Al$_4$Cu$_3$Ga$_4$Ni (I-42m) by r²SCAN -> total magnetic moment per atom 0.00 μ_B/atom
Bi$_5$Te$_7$Y$_6$ (Pmm2) by r²SCAN+rVV10 -> total magnetic moment per atom 0.00 μ_B/atom
HfO$_5$W (P-1) by r²SCANh -> total magnetic moment per atom 0.00 μ_B/atom
α-AlLiO$_2$ (R-3m) by r²SCAN+rVV10 -> total magnetic moment per atom 0.00 μ_B/atom
Li$_3$Sb$_3$SeSnTe$_6$ (R3) by r²SCAN -> total magnetic moment per atom 0.00 μ_B/atom
Ba$_2$PbSrTe$_4$ (Pmma) by r²SCAN+rVV10 -> total magnetic moment per atom 0.00 μ_B/atom
La2Be2TiO7 (P-421m) by HSE -> total magnetic moment per atom 0.00 μ_B/atom
CuNb$_2$O$_6$ (I222) by r²SCAN -> total magnetic moment per atom 0.00 μ_B/atom